Calculated properties

formula	symmetry	functional	result	measured
MoFe$_{3}$B$_{4}$	Pm	r2SCAN	density 7.17 g/cm³; energy above competing phases 39 meV/atom; cohesive energy 5.84 eV/atom; states at Fermi level 0.44 per eV per atom	-
Be$_{2}$SiC$_{2}$	P4$_{2}$/nmc	r2SCAN	density 2.83 g/cm³; energy above competing phases 185 meV/atom; cohesive energy 5.60 eV/atom	-
CsRuIr$_{2}$As$_{3}$	C2/m	r2SCAN	density 7.60 g/cm³; energy above competing phases 30 meV/atom; cohesive energy 4.77 eV/atom; states at Fermi level 0.21 per eV per atom	-
Mn$_{3}$PtO$_{4}$(OH)$_{8}$	P$\bar{1}$	r²SCAN+rVV10	density 4.96 g/cm³; energy above competing phases 63 meV/atom; cohesive energy 4.22 eV/atom	-
Zr6Hg2C5	R-3m	r2SCAN	density 8.40 g/cm³; energy above competing phases -6 meV/atom; cohesive energy 6.48 eV/atom; states at Fermi level 0.24 per eV per atom	-
chalcopyrite-type ZnSnP$_{2}$	-	r²SCAN+rVV10	density 4.57 g/cm³; energy above competing phases -32 meV/atom; cohesive energy 3.33 eV/atom	density = 4.527 g/cm³ (chalcopyrite, X-ray)
Na$_{5}$TlO$_{4}$	Pbca	r2SCAN	density 4.13 g/cm³; energy above competing phases -41 meV/atom; cohesive energy 3.22 eV/atom	-
Zr36Au17C18P	P-6m2	PBEsol	density 9.64 g/cm³; energy above competing phases 93 meV/atom; states at Fermi level 0.79 per eV per atom	-